Calculated properties

1. monoclinic Fe2O3 (space group C2/m), element: Fe: harmonic phonons (r2SCAN+U, with PBEsol+U's Born charges) square root of the one-axis MSD of iron atoms at 0 K calculated with r²SCAN+U 0.0394 Å, square root of the one-axis MSD of iron atoms at 298 K calculated with r²SCAN+U 0.07 Å